Calculated properties

one Bi atom on free-standing monolayer GaS with one S vacancy in the upper face was studied in HSE06+rVV10 on r2SCAN+rVV10 geometries (remark: the same calculation in r2SCAN+rVV10 missed its lab check; may not be converged), where its binding energy (at its deepest site, against the free atom, positive if bound) equals 2.71 eV, its energy relative to the free atom (at the transition state for passing through) equals 1.64 eV, its energy relative to an adatom on the pristine sheet (at its deepest site) equals -2.48 eV and its energy relative to an adatom on the pristine sheet (at the transition state for passing through) equals 1.88 eV.
Within DD-r2SCAN, a Re-for-Hf substitution in monoclinic HfO2 (total spin moment of 0 μB in the -3 charge state and 1 μB in the -4 charge state, with a metastable structure in the -3 charge state) (remark: one charge is never the lowest (negative U); a lower electronic state was found; the host also self-traps holes; such values missed their lab check) is found to have an emission width at 0 K (hole capture at charge -4) of 0.50 eV.